Computed values

crystal & space group & system & functional & remark & result \\
\hline
Ni$_{2}$Si & Pnma & platinum on the nickel site, Ni 4c site with nearest-neighbor Si at 2.32 Å & DFT (r2SCAN) & not checked against measurements & E$_{f}$ − E$_{f}$,min for Pt sites, Ni-rich limit bounded by zero native defect formation energy 0.00 eV; E$_{f}$ − E$_{f}$,min for Pt sites, Si-rich limit bounded by zero native defect formation energy 0.00 eV; formation energy relative to the most stable Pt site, at the midpoint of the chemical potential range 0.00 eV \\
ZrSi$_{2}$ & Cmcm & platinum on the silicon site, Si site, Wyckoff 4c, nearest neighbor Si, d$_{NN}$ = 2.39 Å & DFT (r2SCAN) & not checked against measurements & E$_{f}$ − E$_{f}$,min for Pt sites, Zr-rich limit bounded by zero native defect formation energy 0.45 eV; E$_{f}$ − E$_{f}$,min for Pt sites, Si-rich limit bounded by zero native defect formation energy 1.24 eV; formation energy relative to the most stable Pt site, at the midpoint of the chemical potential range 0.45 eV \\
NiAl & Pm-3m & Pt on Al's site & DFT-PBEsol & not checked against measurements & E$_{f}$ − E$_{f}$,min for Pt sites, Ni-rich limit bounded by zero native defect formation energy 0.00 eV; E$_{f}$ − E$_{f}$,min for Pt sites, Al-rich limit bounded by zero native defect formation energy 1.97 eV; formation energy relative to the most stable Pt site, at the midpoint of the chemical potential range 0.97 eV \\